First-principles data

## Hf$_3$Zn$_5$ (Cmcm), (310) surface
DFT (r2SCAN) results
surface energy: 1.85 J/m2